Calculated properties

In in a void on the film side of the a-Ti0.50Si0.50/Si interface (sample 25, site 2, coordinated by 2 Ti and 7 Si) was studied in HSE06 with spin–orbit coupling, where its segregation energy E_seg from the bulk equals -1.19 eV and its ΔΦ_Bn equals 0.188 eV. Within HSE06 (VASP, unrelaxed), Al for Ge in plane 2 (site 4, with 1 Ti, 3 Ge and 1 Si as neighbours) at a contact of amorphous Ti0.33(Si,Ge)0.67 on Si0.5Ge0.5, sample 4 is found to have a segregation energy E_seg from the bulk of -1.08 eV and a ΔΦ_Bn of 0.372 eV. Within PET-MAD (a learned potential, unrelaxed), the Al-doped a-Ti0.33Si0.67/Si contact (sample 1, dopant on Si site 3 in the film, coordination 5 Ti + 2 Si) is found to have a segregation energy E_seg from the bulk of -0.565 eV. the P-on-Ge defect in atomic layer 2 (site 1, next to 2 Ge and 2 Si atoms) of the Si0.5Ge0.5/amorphous Ti0.50(Si,Ge)0.50 junction, sample 2 was studied in PET-MAD (a learned potential, unrelaxed), where its segregation energy E_seg from the bulk equals -0.0303 eV. Within PET-MAD (a learned potential, unrelaxed), the Se-doped a-Ti0.50Ge0.50/Ge contact (sample 2, dopant on Ge site 1 in the film, coordination 1 Ti + 5 Ge) is found to have a segregation energy E_seg from the bulk of -1.36 eV. Within PET-MAD (a learned potential, unrelaxed), a substitutional arsenic impurity at the amorphous-Ti0.50Si0.50-on-Si contact (sample 15, atomic plane 2, Si site 4, first shell of 1 Ti and 4 Si) is found to have a segregation energy E_seg from the bulk of 0.16 eV. wide sample 4 of an amorphous Ti0.50Si0.50 contact on Si with Se at interstitial site 2 of the film (neighbours: 1 Ti, 6 Si) was studied in PET-MAD (a learned potential, unrelaxed), where its segregation energy E_seg from the bulk equals 1.12 eV. Within r2SCAN (VASP, relaxed), C for Ge in plane 1 (site 3, with 1 Ti, 2 Ge and 1 Si as neighbours) at a contact of amorphous Ti0.33(Si,Ge)0.67 on Si0.5Ge0.5, sample 2 is found to have a segregation energy E_seg from the bulk of 0.535 eV, a ΔΦ_Bn of 0.00731 eV and a volume change on adding the dopant of -6.86 Å^3. the In-doped a-Mo0.33Si0.67/Si contact (sample 2, dopant on Si site 4 in plane 2, with 4 Si neighbors) was studied in PET-MAD (a learned potential, unrelaxed), where its segregation energy E_seg from the bulk equals -0.427 eV. the As-doped a-Ti0.50(Si,Ge)0.50/Si0.5Ge0.5 junction (dopant in place of Ge at film site 1, adjacent to 5 Ti and 1 Ge, sample 13) was studied in PET-MAD (a learned potential, unrelaxed), where its segregation energy E_seg from the bulk equals -0.687 eV. Within r2SCAN (VASP, relaxed), the B-doped a-Ti0.50Si0.50/Si contact (sample 17, dopant on Si site 8 in the film, coordination 7 Ti + 3 Si) is found to have a segregation energy E_seg from the bulk of -1.03 eV, a ΔΦ_Bn of -0.106 eV and a volume change on adding the dopant of -20.2 Å^3. Within r2SCAN (VASP, relaxed), the antimony dopant replacing silicon at site 1 of plane 1, next to 3 Ti, 2 Ge and 1 Si atoms, at the interface between Si0.5Ge0.5 and amorphous Ti0.62(Si,Ge)0.38 (sample 3) is found to have a segregation energy E_seg from the bulk of -1.38 eV, a ΔΦ_Bn of 0.0331 eV and a volume change on adding the dopant of 6.94 Å^3. Within PET-MAD (a learned potential, unrelaxed), Se-doped a-Ti0.50(Si,Ge)0.50/Si0.5Ge0.5 contact sample 6 (dopant on Si site 3, layer 1, coordination: 4 Ti + 2 Si) is found to have a segregation energy E_seg from the bulk of -2.43 eV. Within PET-MAD (a learned potential, unrelaxed), a substitutional tin impurity at the amorphous-Ni0.50Si0.50-on-Si contact (sample 4, atomic plane 1, Si site 1, first shell of 1 Ni and 3 Si) is found to have a segregation energy E_seg from the bulk of -0.0665 eV. Within PET-MAD (a learned potential, unrelaxed), wide model 1 of the a-Ti0.50(Si,Ge)0.50/Si0.5Ge0.5 interface with S_Ge in plane 3 (site 7, first shell of 2 Ge and 2 Si) is found to have a segregation energy E_seg from the bulk of -0.714 eV. gallium replacing silicon at site 13, surrounded by 4 Ti, 2 Ge and 1 Si, in an amorphous Ti0.33(Si,Ge)0.67 film contacting Si0.5Ge0.5 (sample 4) was studied in HSE06 with spin–orbit coupling, where its segregation energy E_seg from the bulk equals -0.787 eV and its ΔΦ_Bn equals -0.00774 eV. Within r2SCAN (VASP, relaxed), the Ga-doped a-Ti0.33Si0.67/Si contact (sample 2, dopant on Si site 4 in plane 4, with 4 Si neighbors) is found to have a segregation energy E_seg from the bulk of -0.436 eV, a ΔΦ_Bn of 0.689 eV and a volume change on adding the dopant of -1.47 Å^3. Within PET-MAD (a learned potential, unrelaxed), a substitutional phosphorus impurity at the amorphous-Ti0.50Si0.50-on-Si contact (sample 7, atomic plane 2, Si site 2, first shell of 1 Ti and 4 Si) is found to have a segregation energy E_seg from the bulk of -0.212 eV. Within r2SCAN (our DFT code, unrelaxed, spin orbit: False), the In-on-Ge defect in atomic layer 2 (site 3, next to 2 Ge and 2 Si atoms) of the Si0.5Ge0.5/amorphous Ti0.50(Si,Ge)0.50 junction, sample 19 is found to have a segregation energy E_seg from the bulk of -0.708 eV and a ΔΦ_Bn of 0.310 eV. Within PET-MAD (a learned potential, unrelaxed), C at void site 2 (no neighbors) in the film of an a-Ti0.33Si0.67/Si contact (sample 4) is found to have a segregation energy E_seg from the bulk of 1.56 eV. Within r2SCAN (VASP, relaxed), the Sn-doped a-Zr0.50Si0.50/Si contact (sample 1, dopant on Si site 3 in plane 2, with 4 Si neighbors) is found to have a segregation energy E_seg from the bulk of -0.17 eV, a ΔΦ_Bn of -0.0112 eV and a volume change on adding the dopant of 8.39 Å^3. the As-doped a-Pt0.50Si0.50/Si contact (sample 3, dopant on Si site 1 in plane 3, with 4 Si neighbors) was studied in PET-MAD (a learned potential, unrelaxed), where its segregation energy E_seg from the bulk equals -0.269 eV. Within HSE06 with spin–orbit coupling, Ga for Si in plane 3 (site 1, with 4 Si as neighbours) at a contact of amorphous Ni0.50Si0.50 on Si, sample 3 is found to have a segregation energy E_seg from the bulk of -0.106 eV and a ΔΦ_Bn of 0.355 eV. Within r2SCAN (VASP, relaxed, spin orbit: False), Sb in a void of the film (site 1, with 1 Ti and 8 Si as neighbours) at a contact of amorphous Ti0.50Si0.50 on Si, sample 25 is found to have a segregation energy E_seg from the bulk of -0.761 eV, a ΔΦ_Bn of 0.0752 eV and a volume change on adding the dopant of 9.76 Å^3.